First-principles data

| crystal | space group | functional | exfoliation energy [meV/Å²] |
|---|---|---|---|
| Nb3 Te2 | I4/mmm, #139 | optB86b-vdW | 30.7 |